DFT results

We ran r2SCAN on Sr4Pd3In [Pmm2] and found that its reflectance dip wavelength is 440 nm and its reflectivity at the dip wavelength is 40 %.

When ScCd7 [Cmcm] is calculated with r2SCAN, the reflectance dip wavelength is 520 nm and the reflectivity at the dip wavelength is 63 %.